Simulation summary

| compound | space group | method | result |
|---|---|---|---|
| tetragonal MnPd<sub>2</sub>Zn | I4/mmm, No. 139 | DFT-r2SCAN | Mn 3d PDOS at E<sub>F</sub> (states/eV/Mn atom) 0.097; Pd 4d PDOS at E<sub>F</sub> (states/eV/Pd atom) 0.054; Zn 3d PDOS at E<sub>F</sub> (states/eV/Zn atom) 0.003 |
| orthorhombic Co<sub>2</sub>Si<sub>2</sub>Sr | Fddd, No. 70 | DFT-r2SCAN | Sr 4d PDOS at E<sub>F</sub> (states/eV/Sr atom) 0.25; Co 3d PDOS at E<sub>F</sub> (states/eV/Co atom) 0.58; Si 3p PDOS at E<sub>F</sub> (states/eV/Si atom) 0.25 |
| Mo4BeB3 | Pmm2 | DFT-r2SCAN | Mo 4d PDOS at E<sub>F</sub> (states/eV/Mo atom) 0.69; B 2p PDOS at E<sub>F</sub> (states/eV/B atom) 0.093 |
| cubic Cl<sub>6</sub>IrK | F-43m, No. 216 | r2SCAN+rVV10 | Ir 5d PDOS at E<sub>F</sub> (states/eV/Ir atom) 2.49; Cl 3p PDOS at E<sub>F</sub> (states/eV/Cl atom) 0.41 |
| orthorhombic Al<sub>4</sub>CuRu<sub>3</sub> | Pmmm, No. 47 | DFT-r2SCAN | Ru 4d PDOS at E<sub>F</sub> (states/eV/Ru atom) 0.35; Cu 3d PDOS at E<sub>F</sub> (states/eV/Cu atom) 0.034; Al 3p PDOS at E<sub>F</sub> (states/eV/Al atom) 0.12 |
| La4CoCu3 | Pmm2 | DFT-r2SCAN | La 5d PDOS at E<sub>F</sub> (states/eV/La atom) 1.03; La 4f PDOS at E<sub>F</sub> (states/eV/La atom) 0.10; Co 3d PDOS at E<sub>F</sub> (states/eV/Co atom) 0.46; Cu 3d PDOS at E<sub>F</sub> (states/eV/Cu atom) 0.071 |
| tetragonal CeCuGe<sub>2</sub>Pd | I-4m2, No. 119 | DFT-r2SCAN | Ce 5d PDOS at E<sub>F</sub> (states/eV/Ce atom) 0.50; Ce 4f PDOS at E<sub>F</sub> (states/eV/Ce atom) 0.98; Pd 4d PDOS at E<sub>F</sub> (states/eV/Pd atom) 0.23; Cu 3d PDOS at E<sub>F</sub> (states/eV/Cu atom) 0.12; Ge 4s PDOS at E<sub>F</sub> (states/eV/Ge atom) 0.035; Ge 4p PDOS at E<sub>F</sub> (states/eV/Ge atom) 0.30 |
| monoclinic SZn<sub>2</sub>Zr<sub>4</sub> | C2/m, No. 12 | DFT-r2SCAN | Zr 4d PDOS at E<sub>F</sub> (states/eV/Zr atom) 1.32; Zn 3d PDOS at E<sub>F</sub> (states/eV/Zn atom) 0.034; S 3p PDOS at E<sub>F</sub> (states/eV/S atom) 0.056 |